DFT results

With WC, we obtain for Ti₄CO₃ (Pm3̄m) (remark: doubtful: it includes the strain energy of another functional's geometry) an excess enthalpy over a mechanical mixture of Fm3̄m TiC and Fm3̄m TiO of -85.75 meV/atom.